Calculated properties

CaNbO3 in R3c; HSE06; calculated band gap 0.0 eV